DFT results

## NbW4 (R-3m, #166)
r2SCAN meta-GGA results
ratio of the second-largest to the largest principal plasma energy: 0.99
α_sol (flat surface): 37 %
visible light transmittance of a film 10 nm thick: 19 %
−ε1/ε2 at 350 nm: 0.00
spectral reflectance at 350 nm: 50 %
ΔR between polarizations at 350 nm: 0 points

## La3Sn4 (Cmcm, #63)
r2SCAN meta-GGA results
ratio of the second-largest to the largest principal plasma energy: 0.99
α_sol (flat surface): 47 %
visible light transmittance of a film 10 nm thick: 24 %
−ε1/ε2 at 633 nm: 0.00
spectral reflectance at 633 nm: 52 %
ΔR between polarizations at 633 nm: 5 points

## CaNiIn4 (Cmcm, #63)
r2SCAN+rVV10 results
ratio of the second-largest to the largest principal plasma energy: 0.82
α_sol (flat surface): 32 %
visible light transmittance of a film 10 nm thick: 20 %
−ε1/ε2 at 633 nm: 0.47
spectral reflectance at 633 nm: 66 %
ΔR between polarizations at 633 nm: 6 points

## Fe3Co (P4/mmm, #123)
r2SCAN meta-GGA results
ratio of the second-largest to the largest principal plasma energy: 0.95
α_sol (flat surface): 39 %
visible light transmittance of a film 10 nm thick: 24 %
−ε1/ε2 at 633 nm: 0.04
spectral reflectance at 633 nm: 53 %
ΔR between polarizations at 633 nm: 2 points

## WSi (P213)
r2SCAN meta-GGA results
ratio of the second-largest to the largest principal plasma energy: 1
α_sol (flat surface): 47 %
visible light transmittance of a film 10 nm thick: 40 %
−ε1/ε2 at 250 nm: 0.00
spectral reflectance at 250 nm: 39 %
ΔR between polarizations at 250 nm: 0 points

## LaGeSi (Imma)
r2SCAN meta-GGA results
ratio of the second-largest to the largest principal plasma energy: 0.97
α_sol (flat surface): 39 %
visible light transmittance of a film 10 nm thick: 29 %
−ε1/ε2 at 800 nm: 0.44
spectral reflectance at 800 nm: 66 %
ΔR between polarizations at 800 nm: 11 points

## chalcopyrite CdSnSb2
r2SCAN+rVV10 results
remark: only rough, in a semimetal
ratio of the second-largest to the largest principal plasma energy: 0.85

## BaCuBi (P63/mmc)
r2SCAN meta-GGA results
remark: only rough, in a semimetal
ratio of the second-largest to the largest principal plasma energy: 1

## ScPtIn (P-62m, #189)
r2SCAN meta-GGA results
ratio of the second-largest to the largest principal plasma energy: 0.62
α_sol (flat surface): 46 %
visible light transmittance of a film 10 nm thick: 22 %
−ε1/ε2 at 633 nm: 0.00
spectral reflectance at 633 nm: 55 %
ΔR between polarizations at 633 nm: 4 points

## Bi3SbTe2 (C2/c, #15)
r2SCAN+rVV10 results
ratio of the second-largest to the largest principal plasma energy: 0.88
α_sol (flat surface): 14 %
visible light transmittance of a film 200 nm thick: 0.00 %
−ε1/ε2 at 555 nm: 2.12
spectral reflectance at 555 nm: 85 %
ΔR between polarizations at 555 nm: 2 points

## La2Al3Sn (Pmm2)
r2SCAN meta-GGA results
ratio of the second-largest to the largest principal plasma energy: 0.96
α_sol (flat surface): 48 %
visible light transmittance of a film 200 nm thick: 0.00 %
−ε1/ε2 at 555 nm: 0.00
spectral reflectance at 555 nm: 45 %
ΔR between polarizations at 555 nm: 4 points

## LaTe2 (Pma2)
r2SCAN+rVV10 results
remark: only rough, in a semimetal
ratio of the second-largest to the largest principal plasma energy: 0.73

## Sr9Bi3N2 (P-3m1, #164)
r2SCAN+rVV10 results
ratio of the second-largest to the largest principal plasma energy: 1
α_sol (flat surface): 69 %
visible light transmittance of a film 200 nm thick: 12 %
−ε1/ε2 at 555 nm: 0.00
spectral reflectance at 555 nm: 27 %
ΔR between polarizations at 555 nm: 0 points

## Nb3Pd (Pm-3n, #223)
r2SCAN meta-GGA results
ratio of the second-largest to the largest principal plasma energy: 1
α_sol (flat surface): 31 %
visible light transmittance of a film 200 nm thick: 0.00 %
−ε1/ε2 at 555 nm: 0.29
spectral reflectance at 555 nm: 67 %
ΔR between polarizations at 555 nm: 0 points

## Sc4InN3 (P6_3/mmc, #194)
r2SCAN meta-GGA results
ratio of the second-largest to the largest principal plasma energy: 1
α_sol (flat surface): 53 %
visible light transmittance of a film 10 nm thick: 50 %
−ε1/ε2 at 633 nm: 0.00
spectral reflectance at 633 nm: 39 %
ΔR between polarizations at 633 nm: 20 points

## YIn2Sn (P4/mmm, #123)
r2SCAN meta-GGA results
ratio of the second-largest to the largest principal plasma energy: 0.95
α_sol (flat surface): 26 %
visible light transmittance of a film 10 nm thick: 17 %
−ε1/ε2 at 633 nm: 0.49
spectral reflectance at 633 nm: 69 %
ΔR between polarizations at 633 nm: 4 points